Calculated properties

| compound | symmetry | case | method | remark | result | observed |
|---|---|---|---|---|---|---|
| BiTeCl | P63mc, hexagonal | two-dimensional (2D) nanosheet, N = 2 layers | RPBE+D3 | doubtful | electron affinity (EA) 5.7 eV | - |
| ReTa3S4Te4 | Pm, monoclinic | - | GGA-PBEsol | doubtful | density of states within about 0.4 eV of the Fermi energy 0.418 states/eV per atom | - |
| PdRbCsCl6 | F-43m, cubic | - | WC | doubtful: it includes the strain energy of another functional's geometry | heat of formation -1.3 eV atom⁻¹ | - |
| Cu2Co(100) surface | C2/m, monoclinic | film 18.4 angstroms in thickness | GGA-PBE | - | work function Φ 4.9 eV | - |
| zinc-blende InP(110) surface | - | film 10.4 angstroms in thickness | PBE0@PBE | - | electron affinity (EA) 3.6 eV | electron affinity = 4.38 eV (single crystal, (110) face, photoelectric threshold minus gap) |
| rock-salt TiN(001) surface | Fm-3m, cubic | film 6.3 angstroms in thickness | AM05 | doubtful: it includes the strain energy of another functional's geometry | specific surface energy 1.5 J/m² | - |
| orthorhombic tridymite (SiO2) | C2221, orthorhombic | (110) facet, film 13.2 angstroms in thickness | LDA | doubtful: it includes the strain energy of another functional's geometry | specific surface energy 1.9 J/m² | SiO2 (phase not stated): mean surface energy = 0.287 J/m² |
| BaCd2CTe | P3m1 | - | PET-MAD-S 1.6 (machine-learned potential) | - | bulk modulus K 51 GPa | - |